DFT results

LaTiAl₂O₆ in P4/nbm / r2SCAN / net magnetization: 0.10 μ_B/atom